Computed values

Nb1 O5 V1 [P2₁/m, No. 11], (010)-oriented surface, 3.7 Å film / HSE / electron affinity: 4.2 eV
Ba2 Bi2 Mg1 [Cmc2₁, No. 36], (110)-oriented surface, 19.2 Å film / mBEEF / electron affinity: 2.2 eV
Br2 S2 Zr1, free-standing 2D crystal / GGA-PBEsol / electron affinity: 4.6 eV
S1 Se1 W1 [Pm, No. 6], free-standing 2D crystal, 2 layers / HSE06+D3(BJ) (remark: doubtful) / electron affinity: 3.7 eV
CdHg4SSe4 [I-4m2], (100) surface, 4.3 Å film / HSE / electron affinity: 3.9 eV
Ru1 Se1 Te1 [P2₁3, No. 198], (001)-oriented surface, 12.3 Å film / r²SCAN / electron affinity: 4.3 eV
F8 Mg1 Sr1 Zn2 [Cmmm, No. 65], (010)-oriented surface, 10.6 Å film / r²SCAN / electron affinity: 2.6 eV
zinc metatitanate [Cmc2₁, No. 36], (110)-oriented surface, 11.8 Å film / WC / electron affinity: 4.0 eV
Cd2 Hg1 S2 Te1 [I4̄m2, No. 119], (100)-oriented surface, 6.5 Å film / DFT-LDA / electron affinity: 4.7 eV
YTaN2O [Pnma], (100) surface, 11.4 Å film / GGA-PBEsol / electron affinity: 3.5 eV
CuAsSe2 [Pna21], (100) surface, 11.4 Å film / r²SCAN+D3(BJ) / electron affinity: 4.4 eV
lutetium orthoniobate [C2/m, No. 12], (001)-oriented surface, 13.5 Å film / vdW-DF-cx / electron affinity: 3.9 eV